DFT results

CsBaNbSe₄ (P2₁/m, No. 11) by r2SCAN+rVV10 -> formation energy -1.55 eV per atom
PdCu2Ag (Cmmm) by r2SCAN -> formation energy -0.03 eV per atom
Ag₇O₈(NO₃) (Fmm2, No. 42) by r2SCAN -> formation energy -0.18 eV per atom
La₂NiPt₃P₄ (P4̄m2, No. 115) by r2SCAN -> formation energy -1.11 eV per atom
RbCuBeSe2 (Cmme) by r2SCAN -> formation energy -0.84 eV per atom
K2Au2P2Se6 (C2/m) by r2SCAN+rVV10 -> formation energy -0.55 eV per atom
La₄FeGe (P1̄, No. 2) by r2SCAN -> formation energy -0.27 eV per atom
Sr₂SbH (P4/nmm, No. 129) by r2SCAN+rVV10 -> formation energy -1.09 eV per atom
Nb₂NiSi₂ (Immm, No. 71) by r2SCAN -> formation energy -0.77 eV per atom
Ba₂TiSe₃S (Immm, No. 71) by r2SCAN+rVV10 -> formation energy -2.00 eV per atom
Ac₂SnAt₂ (R3̄m, No. 166) by r2SCAN+rVV10 -> formation energy -1.27 eV per atom
BaSr₁₀Ca₆ (P3̄1m, No. 162) by r2SCAN -> formation energy 0.05 eV per atom
LaY₂Sb (Cmcm, No. 63) by r2SCAN+rVV10 -> formation energy -0.74 eV per atom
Zn₃Fe₂Al₄O₁₂ (C2/m, No. 12) by r2SCAN+U -> formation energy -2.54 eV per atom
Ti₂Fe₃Si₄ (Cmce, No. 64) by r2SCAN -> formation energy -0.48 eV per atom
Ho₄GaSbS₉ (Aea2, No. 41) by r2SCAN -> formation energy -1.80 eV per atom